[r2SCAN+rVV10] antipolar orthorhombic Pbca ZrO₂ with a gallium cation fraction of 6.25% and a compensating oxygen-vacancy concentration of 1.56% of O sites, Zr₃₀Ga₂O₆₃ SQS supercell, one configuration, matched to the polar phase's (111) plane at +3% biaxial strain, own lowest-energy orientation: effective coordination number of Ga = 4.5, mean bond length of Ga = 1.954 Å, effective coordination number of Zr = 6.6, mean bond length of Zr = 2.159 Å, effective coordination number of O = 3.3, mean bond length of O = 2.145 Å
[r2SCAN+rVV10] polar orthorhombic (Pca21) Hf0.5Zr0.5O2 with Ga on 3.12% of the cation sites and P on 3.12% of the cation sites, stress-free, one quasi-random Hf15Zr15GaPO64 cell: effective coordination number of Ga = 5.0, mean bond length of Ga = 1.993 Å, effective coordination number of Hf = 6.5, mean bond length of Hf = 2.119 Å, effective coordination number of Zr = 6.5, mean bond length of Zr = 2.138 Å